Computed values

| Crystal | Space group | Method | Result |
|---|---|---|---|
| TmLiKF₅ | #14 | r2SCAN | minimum Li–F interatomic distance 1.83 Å; minimum Tm–F interatomic distance 2.16 Å; minimum K–F interatomic distance 2.59 Å |
| ZnLi₆O₄ | #137 | r2SCAN | minimum Li–O interatomic distance 1.89 Å; minimum Zn–O interatomic distance 1.98 Å |
| Al₂BiS₄ | #126 | r2SCAN | minimum Al–S interatomic distance 2.26 Å; minimum Bi–S interatomic distance 2.85 Å |
| PbIF | #129 | r2SCAN+rVV10 | minimum Pb–F interatomic distance 2.55 Å; minimum Pb–I interatomic distance 3.36 Å |
| GePN₃ | #4 | r2SCAN | minimum P–N interatomic distance 1.55 Å; minimum Ge–N interatomic distance 1.74 Å |
| SrAlTaO5 | C2/c | r2SCAN | minimum Al–O interatomic distance 1.77 Å; minimum Ta–O interatomic distance 1.95 Å; minimum Sr–O interatomic distance 2.44 Å |
| V₂S₃ | #2 | r2SCAN | minimum V–S interatomic distance 2.35 Å |
| InAsO₄ | #62 | r2SCAN | minimum As–O interatomic distance 1.67 Å; minimum In–O interatomic distance 2.07 Å |
| Cr₃Al₂NiS₈ | #160 | r2SCAN | minimum Ni–S interatomic distance 2.22 Å; minimum Al–S interatomic distance 2.28 Å; minimum Cr–S interatomic distance 2.37 Å |
| Er2SiO4S | Cmce | r2SCAN | minimum Si–O interatomic distance 1.62 Å; minimum Er–O interatomic distance 2.22 Å; minimum Er–S interatomic distance 2.72 Å |
| CuGe₂P₃ | #44 | r2SCAN | minimum Cu–P interatomic distance 2.25 Å; minimum Ge–P interatomic distance 2.30 Å |
| Hf2Ga3 | Fdd2 | r2SCAN | NN Ga–Ga separation 2.58 Å; minimum Hf–Ga interatomic distance 2.78 Å |
| MnMg₂TeO₆ | #146 | r2SCAN+U | minimum Te–O interatomic distance 1.92 Å; minimum Mg–O interatomic distance 2.02 Å; minimum Mn–O interatomic distance 2.09 Å |
| InLiS₂ | #33 | r2SCAN | minimum Li–S interatomic distance 2.44 Å; minimum In–S interatomic distance 2.47 Å |
| AlCoMn₂ | #216 | r2SCAN | minimum Mn–Al interatomic distance 2.53 Å; minimum Mn–Co interatomic distance 2.53 Å; NN Mn–Mn separation 2.53 Å |
| Cr₂MnO₄ | #227 | r2SCAN+U | minimum Cr–O interatomic distance 2.00 Å; minimum Mn–O interatomic distance 2.04 Å |